Calculated properties

Q: What does HISS give for the (100) surface plane of Fe₂Ge in I4/mmm (film 7.6 angstroms in thickness) (remark: doubtful: it includes the strain energy of another functional's geometry)?
A: The surface energy per unit area is 1.16 J/m2.

Task: estimate the PBEsol result for the (101̄0) surface plane of Pb₂Sn₄S₃Se₃ in P3̄m1 (film 10.8 angstroms in thickness).
Answer: surface energy per unit area 0.39 J/m2

Q: What does HSE06 give for Ti₂NbGe₆ in C222 (remark: doubtful: it includes the strain energy of another functional's geometry)?
A: The formation enthalpy is -0.43 eV/atom.

Q: What does MACE-MPA-0 (machine-learned potential) give for a neutral O vacancy in Ba2LuIrO6 in Fm-3m (30-atom cell, from the pure elements)?
A: The energy of formation is 3.76 eV.

Task: estimate the HISS result for the (10-11) surface of Ta7Ni6 in R-3m (12.5 Å film) (remark: doubtful: it includes the strain energy of another functional's geometry).
Answer: surface energy per unit area 3.13 J/m2

Q: What does r2SCAN give for Fe₄Pt₄Pd₂Mn₅Ni in P2/m (remark: not the ground state; doubtful: it relaxed to a cell whose proportions differ from the given one's by over 8%)?
A: The magnetization M is 2.24 μB/atom.

Q: What does PBEsol give for an As substitutional on Se (AsSe) (next to 2 Cd and 4 Mg) in Mg₂Cd₄S₃Se₃ in P2/m (1 of 6 replaced)?
A: The substitution energy E_sub is 2.13 eV.

Q: What does HSE06 give for a neutral vacant O site (VO) (next to 1 Ir) in Sc₂IrInO₈ in Cmmm (supercell of 24 atoms)?
A: The density of states N(E) averaged over approximately E_F ± 0.4 eV is 0.224 states/eV per atom.